Simulation summary

crystal & space group & system & method & remark & result \\
\hline
Cr2S3Se & #156 & (0001)-plane biaxial strain: +0.5% & PET-OMat-S+D3(BJ) (machine-learned potential) & - & strain energy per atom 0.599 meV per atom; mean in-plane stress σ∥ (positive = tensile) 1.192 GPa \\
TiAlB4 & #191 & (11-20)-plane biaxial strain: +1.5% & CHGNet 0.3.0 (machine-learned potential) & - & strain energy per atom 2.445 meV per atom; mean in-plane stress σ∥ (positive = tensile) 3.121 GPa \\
Pd5Zn3 & #65 & (010)-plane biaxial strain: +3%, cell clamped out of plane & PET-MAD-S 1.6 (machine-learned potential) & - & strain energy per atom 22.70 meV per atom; mean in-plane stress σ∥ (positive = tensile) 7.878 GPa \\
Ta3W13 & #38 & uniaxial strain ∥ [010]: +2% & PET-MAD-S 1.6 (machine-learned potential) & - & strain energy per atom 5.823 meV per atom; axial stress under uniaxial loading (tensile positive) 5.645 GPa \\
Sr3Mg2Ag2Bi4 & #164 & (0001)-plane biaxial strain: -2.4% & PBEsol & - & strain energy per atom 12.54 meV per atom; mean in-plane stress σ∥ (positive = tensile) -2.813 GPa \\
Hf2S3Te & #12 & uniaxial strain ∥ [010]: -1% & r²SCAN+D3(BJ) & - & strain energy per atom 1.060 meV per atom; axial stress under uniaxial loading (tensile positive) -1.198 GPa \\
NbW6Al & #123 & (001)-plane biaxial strain: +2.4%, cell clamped out of plane & CHGNet 0.3.0 (machine-learned potential) & - & strain energy per atom 29.84 meV per atom; mean in-plane stress σ∥ (positive = tensile) 11.52 GPa \\
CH3F2NOS & P-1 & -1% biaxial strain in the (100) plane & rVV10 & - & strain energy per atom 0.130 meV per atom; mean in-plane stress σ∥ (positive = tensile) -0.168 GPa \\
Cu4ZnCdSn2S8 & C2 & +2% biaxial strain in the (001) plane & r2SCAN & - & strain energy per atom 6.073 meV per atom; mean in-plane stress σ∥ (positive = tensile) 2.485 GPa \\
MgAl10O16 & #160 & uniaxial strain ∥ [1-100]: +1.6% & PBEsol & - & strain energy per atom 2.145 meV per atom; axial stress under uniaxial loading (tensile positive) 4.800 GPa \\
Nb2CN & #164 & (10-10)-plane biaxial strain: +1.5% & PET-OMat-S (machine-learned potential) & - & strain energy per atom 8.533 meV per atom; mean in-plane stress σ∥ (positive = tensile) 8.094 GPa \\
BiAs2InSe2Te4 & #6 & (001)-plane biaxial strain: +3%, cell clamped out of plane & rev-vdW-DF2 & - & strain energy per atom 14.32 meV per atom; mean in-plane stress σ∥ (positive = tensile) 2.469 GPa \\
Sc2CF2 & #166 & +0.75% [11-20]/[0001] shear strain & r²SCAN+D3(BJ) & - & strain energy per atom 0.025 meV per atom; shear stress 0.115 GPa \\
orthorhombic barium metasilicate & - & (001)-plane biaxial strain: +2.4% & r2SCAN & doubtful: two programs disagree under PBEsol & strain energy per atom 6.951 meV per atom \\
scheelite-type potassium pertechnetate & - & (001)-plane biaxial strain: -0.8% & PET-OMat-S (machine-learned potential) & - & strain energy per atom 0.226 meV per atom; mean in-plane stress σ∥ (positive = tensile) -0.258 GPa \\
CaCuZn2Se4 & #121 & uniaxial strain ∥ [110]: +1.2% & PET-MAD-S 1.6 (machine-learned potential) & - & strain energy per atom 0.309 meV per atom; axial stress under uniaxial loading (tensile positive) 0.354 GPa \\
Ti2BiSb3 & Fmm2 & -0.5% biaxial strain in the (001) plane & PET-OMAD-S (machine-learned potential) & - & strain energy per atom 0.709 meV per atom; mean in-plane stress σ∥ (positive = tensile) -1.018 GPa \\
stannite Cu2HgSnTe4 & - & uniaxial strain ∥ [001]: -2.4% & PET-OMat-S (machine-learned potential) & - & strain energy per atom 1.498 meV per atom; axial stress under uniaxial loading (tensile positive) -0.626 GPa \\
MgTiCdGa & #47 & (010)-plane biaxial strain: -0.5% & MACE-MPA-0 (machine-learned potential) & - & strain energy per atom 0.378 meV per atom; mean in-plane stress σ∥ (positive = tensile) -0.684 GPa \\
CuCd2GaS4 & #121 & uniaxial strain ∥ [001]: -1.5% & MACE-MPA-0 (machine-learned potential) & - & strain energy per atom 0.668 meV per atom; axial stress under uniaxial loading (tensile positive) -0.613 GPa \\
C2N4O4Te3 & #15 & uniaxial strain ∥ [010]: -1.2% & rVV10 & - & strain energy per atom 0.487 meV per atom; axial stress under uniaxial loading (tensile positive) -0.733 GPa \\
Ag2HgSiSe2Te2 & #6 & uniaxial strain ∥ [001]: -1.2% & MACE-MPA-0 (machine-learned potential) & - & strain energy per atom 0.434 meV per atom; axial stress under uniaxial loading (tensile positive) -0.384 GPa \\
Cu4In4Se7S & #44 & uniaxial strain ∥ [010]: -2.4% & PET-OMAD-S (machine-learned potential) & - & strain energy per atom 2.732 meV per atom; axial stress under uniaxial loading (tensile positive) -1.519 GPa \\
CHN5O3 & #9 & -2.4% [001] uniaxial strain, lateral dimensions fixed & rVV10 & - & strain energy per atom 0.596 meV per atom; axial stress under uniaxial loading (tensile positive) -0.763 GPa \\